tetragonal Sm2AlGe2 (samarium aluminum germanide) in P4/mbm
functional: a learned potential, quasi-harmonic to first order, on a structure that the potential relaxed and DFT didn't
direction-averaged linear CTE at 300 K (MLIP): 14.5 ppm/K
MLIP-predicted mode-averaged Gruneisen parameter at T = 300 K: 1.78
thermal pressure coefficient at 300 K from a machine-learning potential: 3.23 MPa/K
linear thermal expansion coefficient along the a axis at 300 K from a machine-learning potential: 20.1 ppm/K
αb (300 K, MLIP): 20.1 ppm/K
thermal expansion coefficient along the c axis at 300 K from a machine-learned potential: 3.1 ppm/K

Y3TiBi5 in P63/mcm
functional: a learned potential, quasi-harmonic to first order, on a structure that the potential relaxed and DFT didn't
direction-averaged linear CTE at 300 K (MLIP): 14.9 ppm/K
MLIP-predicted mode-averaged Gruneisen parameter at T = 300 K: 1.94
thermal pressure coefficient at 300 K from a machine-learning potential: 2.95 MPa/K
linear thermal expansion coefficient along the a axis at 300 K from a machine-learning potential: 12.9 ppm/K
αb (300 K, MLIP): 12.9 ppm/K
thermal expansion coefficient along the c axis at 300 K from a machine-learned potential: 18.8 ppm/K

cubic intermetallic La4Pt3 in I-43d
functional: a learned potential, quasi-harmonic to first order, on a structure that the potential relaxed and DFT didn't
direction-averaged linear CTE at 300 K (MLIP): 11.1 ppm/K
average coefficient of linear thermal expansion between 300 and 1000 K from a machine-learned interatomic potential: 11.2 ppm/K
MLIP-predicted mode-averaged Gruneisen parameter at T = 300 K: 1.51
thermal pressure coefficient at 300 K from a machine-learning potential: 2.31 MPa/K
linear thermal expansion coefficient along the a axis at 300 K from a machine-learning potential: 11.1 ppm/K
αb (300 K, MLIP): 11.1 ppm/K

rhombohedral SrTaN2 (strontium tantalum nitride) in R-3m
functional: a learned potential, quasi-harmonic to first order, on a structure that the potential relaxed and DFT didn't
direction-averaged linear CTE at 300 K (MLIP): 9.3 ppm/K
average coefficient of linear thermal expansion between 300 and 1000 K from a machine-learned interatomic potential: 10.4 ppm/K
MLIP-predicted mode-averaged Gruneisen parameter at T = 300 K: 2.11
thermal pressure coefficient at 300 K from a machine-learning potential: 5.43 MPa/K
linear thermal expansion coefficient along the a axis at 300 K from a machine-learning potential: 10.2 ppm/K
αb (300 K, MLIP): 10.2 ppm/K